When Nb diffusion in bulk Mo is calculated with r2SCAN (remark: this method missed its lab check), the migration barrier of the pair of substitutional Nb and a vacancy on Mo sites is 1.39 eV.